Computed values

compound & space group & system & theory & result \\
\hline
Sn2Nb2O7 & C2/c, monoclinic & - & HSE06 & cell volume per atom 15.3 Å^3/atom \\
Rb2NaNbF6 & P2_1/c, monoclinic & - & HSE06 & theoretical min. direct gap 2.32 eV \\
(100)-oriented NbVO5 surface & Pnma, orthorhombic & - & r²SCAN+rVV10 & semilocal EA 6.35 eV; ionization potential (semilocal DFT) 8.68 eV \\
Al2Ge2O7 & C2/c, monoclinic & hydrogen interstitial & the study of a defect (r²SCAN, against HSE06's band edges) & E_f(defect) at E_F = (E_V + E_C)/2 for the most favorable chemical potentials 0.52 eV \\